First-principles data

Crystal & Space group & Method & Calculated band gap [eV] \\
\hline
SnPb3Ge2Si2 & Fmm2 & r2SCAN+SOC & 0.00 \\